compound; case; functional; remark; result
amorphous phase of In-Ga-Zn-O with 1:1:4 cation stoichiometry; O atom (neighbours Zn at 1.94 Å (which has 4 O), Zn at 1.94 Å (4 O), Zn at 1.94 Å (4 O), Zn at 2.27 Å (5 O)), pristine structure from quench run 3, 1 eV line broadening, absolute energy scale set by the measured peak of ZnO; r2SCAN with half a core hole; "such values missed their lab check; a learned potential made the glass"; "O K-edge absorption onset at a cross section of 0.25 Mb 531.44 eV; O K-edge XAS centroid (528–548 eV) 538.77 eV; position of the 1st of 3 absorption peaks at the O K edge 533.6 eV; hν at the 2nd of 3 O K-edge absorption maxima 537.0 eV; O K-edge XANES peak position (peak 3 of 3) 540.3 eV"
amorphous phase of In-Ga-Zn-O with 3:1:1 cation stoichiometry; O atom (neighbours Zn at 1.94 Å (which has 4 O), In at 2.07 Å (6 O), In at 2.14 Å (5 O)), pristine structure from quench run 1, 1 eV line broadening, absolute energy scale set by the measured peak of ZnO; LAK with a full core hole on r2SCAN geometries; "such values missed their lab check; a learned potential made the glass"; "O K-edge absorption onset at a cross section of 0.25 Mb 530.99 eV; O K-edge XAS centroid (528–548 eV) 538.21 eV; position of the 1st of 3 absorption peaks at the O K edge 533.0 eV; hν at the 2nd of 3 O K-edge absorption maxima 535.6 eV; O K-edge XANES peak position (peak 3 of 3) 540.4 eV"
amorphous phase of In-Ga-Zn-O with 2:1:2 cation stoichiometry; O atom (neighbours Zn at 1.95 Å (which has 4 O), In at 2.09 Å (6 O), In at 2.20 Å (6 O)), pristine structure from quench run 3, 1 eV line broadening, absolute energy scale set by the measured peak of ZnO; r2SCAN with a full core hole; "such values missed their lab check; a learned potential made the glass"; "O K-edge absorption onset at a cross section of 0.25 Mb 531.21 eV; O K-edge XAS centroid (528–548 eV) 538.29 eV; position of the 1st of 4 absorption peaks at the O K edge 533.1 eV; hν at the 2nd of 4 O K-edge absorption maxima 535.9 eV; O K-edge XANES peak position (peak 3 of 4) 538.3 eV; energy of the 4th of 4 peaks in the oxygen K-edge X-ray absorption spectrum 540.6 eV"
amorphous InGaZnO4 of low density (5.24 g/cm³); hydroxyl's O at interstitial H (charge +1); LAK with a full core hole on r2SCAN geometries; "such values missed their lab check; a learned potential made the glass; some sites aren't minima in HSE06; some sites include a lasting rearrangement of the glass"; "average O K-edge XAS onset for the 3 atoms with 1 In and 1 Ga nearest neighbors (σ_abs = 0.25 Mb, 1 eV broadening, calibrated against the measured peak of ZnO) 533.32 eV; average O K-edge XAS onset for the 3 atoms with 1 In and 2 Zn nearest neighbors (σ_abs = 0.25 Mb, 1 eV broadening, calibrated against the measured peak of ZnO) 533.39 eV; centre of gravity of the oxygen K-edge absorption spectrum over 528–548 eV, with 1 eV broadening and calibration to the measured peak of ZnO, averaged across 16 sites 539.24 eV; O K-edge XANES centroid energy (min. of 16 sites, range 528–548 eV, broadening 1 eV, calibrated to the expt. ZnO peak) 538.86 eV; O K-edge absorption centroid (528–548 eV, 1 eV broadening, calibrated to the measured ZnO peak, maximum over 16 sites) 539.74 eV; site-to-site variation (1σ) in the O K-edge XAS centroid energy across 16 sites 0.26 eV"
amorphous phase of In-Ga-Zn-O with 4:2:3 cation stoichiometry; "O atom (of a hydroxyl; neighbours In at 2.23 Å (which has 5 O), In at 2.26 Å (6 O), In at 2.31 Å (5 O); H at 0.995 Å; 1.0 Å from the defect) at interstitial H (charge +1; as a hydroxyl; nearest metals In at 2.6 Å, In at 2.6 Å, In at 2.7 Å, Ga at 2.8 Å and In at 3.0 Å), 1 eV line broadening, absolute energy scale set by the measured peak of ZnO"; LAK with a full core hole on r2SCAN geometries; "such values missed their lab check; a learned potential made the glass"; "O K-edge absorption onset at a cross section of 0.25 Mb 533.17 eV; O K-edge XAS centroid (528–548 eV) 539.32 eV; position of the 1st of 3 absorption peaks at the O K edge 534.3 eV; hν at the 2nd of 3 O K-edge absorption maxima 537.5 eV; O K-edge XANES peak position (peak 3 of 3) 545.3 eV"
amorphous phase of In-Ga-Zn-O with 10:1:1 cation stoichiometry; hydroxyl's O at interstitial H (charge +1); LAK with a full core hole on r2SCAN geometries; "such values missed their lab check; a learned potential made the glass; some sites aren't minima in HSE06; some sites include a lasting rearrangement of the glass"; "photon energy at which the O K-edge absorption cross-section rises to 0.25 Mb (mean of the 7 sites where the absorber is bonded to 3 In, 1 eV broadening, calibrated on the experimental ZnO peak) 533.30 eV; centre of gravity of the oxygen K-edge absorption spectrum over 528–548 eV, with 1 eV broadening and calibration to the measured peak of ZnO, averaged across 15 sites 539.24 eV; O K-edge XANES centroid energy (min. of 15 sites, range 528–548 eV, broadening 1 eV, calibrated to the expt. ZnO peak) 538.74 eV; O K-edge absorption centroid (528–548 eV, 1 eV broadening, calibrated to the measured ZnO peak, maximum over 15 sites) 539.82 eV; site-to-site variation (1σ) in the O K-edge XAS centroid energy across 15 sites 0.33 eV; normalized first moment of the O K-edge absorption spectrum over 528–548 eV (1 eV broadening, calibrated to the measured ZnO peak, 4-site average for O bound to 2 In) 539.31 eV"
amorphous oxide of In and Zn in the atomic ratio 1:3; "O atom (neighbours Zn at 1.93 Å (which has 4 O), Zn at 1.98 Å (4 O), Zn at 2.05 Å (4 O), In at 2.22 Å (6 O); 2.14 Å from the defect) at an O vacancy (charge +2; the missing O was bonded to 3 In and 1 Zn; nearest metals Zn at 1.7 Å, In at 2.6 Å, In at 2.7 Å, In at 2.8 Å and Zn at 3.2 Å), 1 eV line broadening, absolute energy scale set by the measured peak of ZnO"; r2SCAN with a full core hole; "such values missed their lab check; a learned potential made the glass; includes a lasting rearrangement of the glass"; "O K-edge absorption onset at a cross section of 0.25 Mb 531.64 eV; O K-edge XAS centroid (528–548 eV) 538.73 eV; position of the 1st of 2 absorption peaks at the O K edge 534.1 eV; hν at the 2nd of 2 O K-edge absorption maxima 541.7 eV"
amorphous Ga2O3; "O atom (neighbours Ga at 1.76 Å (which has 4 O), Ga at 1.84 Å (4 O), Ga at 2.31 Å (5 O); 2.77 Å from the defect) at an O vacancy (charge +2; the missing O was bonded to 3 Ga; nearest metals Ga at 2.1 Å, Ga at 2.4 Å, Ga at 3.0 Å, Ga at 3.2 Å and Ga at 3.5 Å), 1 eV line broadening, absolute energy scale set by the measured peak of ZnO"; r2SCAN with a full core hole; "such values missed their lab check; a learned potential made the glass; the structure isn't a minimum in HSE06; includes a lasting rearrangement of the glass"; "O K-edge absorption onset at a cross section of 0.25 Mb 532.16 eV; O K-edge XAS centroid (528–548 eV) 538.98 eV; position of the 1st of 2 absorption peaks at the O K edge 533.8 eV; hν at the 2nd of 2 O K-edge absorption maxima 539.7 eV"
amorphous phase of In-Ga-Zn-O with 5:1:3 cation stoichiometry; "O atom (of a hydroxyl; neighbours Ga at 1.92 Å (which has 4 O), Zn at 2.04 Å (4 O), In at 2.47 Å (6 O); H at 1.002 Å; 1.0 Å from the defect) at interstitial H (charge +1; as a hydroxyl; nearest metals Zn at 2.2 Å, Ga at 2.4 Å, In at 2.5 Å, In at 2.8 Å and In at 2.9 Å), 1 eV line broadening, absolute energy scale set by the measured peak of ZnO"; LAK with a full core hole on r2SCAN geometries; "such values missed their lab check; a learned potential made the glass"; "O K-edge absorption onset at a cross section of 0.25 Mb 533.94 eV; O K-edge XAS centroid (528–548 eV) 539.54 eV; photon energy hν of the single maximum in the O K-edge photoabsorption cross-section 537.8 eV"
amorphous phase of In-Ga-Zn-O with 1:2:1 cation stoichiometry; "O atom (neighbours Ga at 1.87 Å (which has 5 O), Zn at 1.92 Å (4 O), In at 2.04 Å (5 O); 2.71 Å from the defect) at an O vacancy (charge 0; the missing O was bonded to 1 In and 2 Ga; nearest metals In at 1.6 Å, Ga at 1.7 Å, Ga at 2.1 Å, Ga at 3.5 Å and Ga at 3.7 Å), 1 eV line broadening, absolute energy scale set by the measured peak of ZnO"; r2SCAN with a full core hole; "such values missed their lab check; a learned potential made the glass"; "O K-edge absorption onset at a cross section of 0.25 Mb 531.61 eV; O K-edge XAS centroid (528–548 eV) 538.86 eV; position of the 1st of 3 absorption peaks at the O K edge 533.5 eV; hν at the 2nd of 3 O K-edge absorption maxima 538.3 eV; O K-edge XANES peak position (peak 3 of 3) 546.2 eV"
amorphous oxide of In and Ga in the atomic ratio 3:1; O atom (neighbours In at 2.09 Å (which has 6 O), In at 2.13 Å (5 O), In at 2.13 Å (5 O)), defect-free, quenched sample 1, rearranged to a lower-energy structure, broadened by 1 eV, energy axis aligned to the experimental ZnO peak; r2SCAN with a full core hole; "such values missed their lab check; a learned potential made the glass"; "O K-edge absorption onset at a cross section of 0.25 Mb 531.12 eV; O K-edge XAS centroid (528–548 eV) 538.14 eV; position of the 1st of 3 absorption peaks at the O K edge 532.9 eV; hν at the 2nd of 3 O K-edge absorption maxima 538.5 eV; O K-edge XANES peak position (peak 3 of 3) 542.2 eV"
amorphous phase of In-Ga-Zn-O with 2:1:1 cation stoichiometry; O atom (neighbours Zn at 1.99 Å (which has 4 O), Ga at 2.03 Å (5 O), In at 2.13 Å (5 O), In at 2.15 Å (5 O)), pristine structure from quench run 1, 1 eV line broadening, absolute energy scale set by the measured peak of ZnO; LAK with a full core hole on r2SCAN geometries; "such values missed their lab check; a learned potential made the glass"; "O K-edge absorption onset at a cross section of 0.25 Mb 532.08 eV; O K-edge XAS centroid (528–548 eV) 538.44 eV; position of the 1st of 4 absorption peaks at the O K edge 534.6 eV; hν at the 2nd of 4 O K-edge absorption maxima 539.0 eV; O K-edge XANES peak position (peak 3 of 4) 541.5 eV; energy of the 4th of 4 peaks in the oxygen K-edge X-ray absorption spectrum 546.8 eV"
amorphous In2O3; O atom (neighbours In at 2.12 Å (which has 4 O), In at 2.14 Å (5 O), In at 2.17 Å (6 O)), pristine structure from quench run 3, 1 eV line broadening, absolute energy scale set by the measured peak of ZnO; r2SCAN with half a core hole; "such values missed their lab check; a learned potential made the glass"; "O K-edge absorption onset at a cross section of 0.25 Mb 530.93 eV; O K-edge XAS centroid (528–548 eV) 538.12 eV; position of the 1st of 4 absorption peaks at the O K edge 532.9 eV; hν at the 2nd of 4 O K-edge absorption maxima 536.4 eV; O K-edge XANES peak position (peak 3 of 4) 538.6 eV; energy of the 4th of 4 peaks in the oxygen K-edge X-ray absorption spectrum 545.9 eV"
amorphous phase of In-Ga-Zn-O with 3:1:2 cation stoichiometry; O atom (neighbours Zn at 2.02 Å (which has 4 O), Ga at 2.10 Å (5 O), In at 2.22 Å (6 O), In at 2.24 Å (6 O)), pristine structure from quench run 2, 1 eV line broadening, absolute energy scale set by the measured peak of ZnO; r2SCAN with half a core hole; "such values missed their lab check; a learned potential made the glass"; "O K-edge absorption onset at a cross section of 0.25 Mb 531.71 eV; O K-edge XAS centroid (528–548 eV) 538.32 eV; position of the 1st of 3 absorption peaks at the O K edge 533.3 eV; hν at the 2nd of 3 O K-edge absorption maxima 537.1 eV; O K-edge XANES peak position (peak 3 of 3) 540.4 eV"
amorphous In-Zn oxide (In:Zn = 1:1); O atom (neighbours Zn at 1.87 Å (which has 4 O), Zn at 2.01 Å (5 O), In at 2.18 Å (6 O), In at 2.18 Å (6 O)), defect-free, quenched sample 3, 1 eV broadening, energy scale calibrated to ZnO's measured peak; LAK with a full core hole on r2SCAN geometries; "such values missed their lab check; a learned potential made the glass"; "O K-edge absorption onset at a cross section of 0.25 Mb 532.02 eV; O K-edge XAS centroid (528–548 eV) 538.35 eV; position of the 1st of 2 absorption peaks at the O K edge 533.8 eV; hν at the 2nd of 2 O K-edge absorption maxima 538.3 eV"
amorphous phase of In-Ga-Zn-O with 1:1:2 cation stoichiometry; O atom (neighbours Ga at 1.80 Å (which has 4 O), Zn at 1.92 Å (4 O), In at 2.08 Å (5 O)), pristine structure from quench run 2, 1 eV line broadening, absolute energy scale set by the measured peak of ZnO; LAK with a full core hole on r2SCAN geometries; "such values missed their lab check; a learned potential made the glass"; "O K-edge absorption onset at a cross section of 0.25 Mb 532.08 eV; O K-edge XAS centroid (528–548 eV) 538.34 eV; photon energy hν of the single maximum in the O K-edge photoabsorption cross-section 536.5 eV"